Calculated properties

EuCu4P3 in P4/mmm, 151Eu Mössbauer spectrum | r2SCAN meta-GGA | Eu Mössbauer shift δ (w.r.t. EuF3) -9.0 mm/s | Eu quadrupole coupling constant 1.05 mm/s | Vzz at the Eu nucleus 0.84 ×10²¹ V/m² | EFG asymmetry parameter η at the Eu site 0.00
Hf3Ru4Sb in R-3m | r2SCAN meta-GGA | magnetisation μ0M 0.081 T | spin polarization at EF 90 %
Ta2SnO6 in C2/m, no. 12 | r²SCAN + spin-orbit coupling | spin-orbit-induced spin splitting in the valence band 0.00 meV | valence-band linear Rashba/Dresselhaus spin-splitting coefficient 0.00 eV Å | conduction-band spin splitting Δc 0.00 meV | CB spin-splitting coefficient α 0.00 eV Å
KTl3Co2Cl8 in P-3m1 | r²SCAN+U+rVV10 shifted to the HSE06 gap | static refractive index n(0) 1.81 | optical permittivity ε_opt 3.29 | index of refraction at 589 nm 1.86 | double refraction at long wavelengths 0.078 | birefringence at 589 nm 0.085 | Abbe number (νd) 28
C20H18N2O8 in P-1 | r²SCAN+rVV10 | electron effective mass at 6° from the b axis 1.4 m_e | conduction-band effective mass 27° off the bc-plane normal 6.0 m_e | effective mass mn* for electrons 16° away from [10−1] 8.2 m_e
Cu2SmGe2 in I4/mmm, no. 139 | r2SCAN meta-GGA | Bader volume averaged over Sm sites 18.5 Å³ | Bader volume averaged over Cu sites 14.1 Å³ | Bader volume averaged over Ge sites 19.3 Å³
RuBa2Rb3O6 in C2/m, no. 12 | r2SCAN meta-GGA | energy above the convex hull 20 meV atom⁻¹ | cohesive energy Ec 4.34 eV atom⁻¹ | density 5.41 g/cm^3
AlCuSr in P4/nmm, no. 129 | r2SCAN meta-GGA | atomic volume 25 Å³ per atom